RuCa₄N₄ [P-1]; r2SCAN; volume: 15.2 Å³/atom
TiHf₂Te₃H₆ [Cm]; MS-PBEl; volume: 13.2 Å³/atom
MgZn₂Rh₄Ti [P4/mmm]; r2SCAN+D3(BJ); volume: 13.6 Å³/atom
AlInCu₂Te₂Se₂ [P1]; HSE06; volume: 26.1 Å³/atom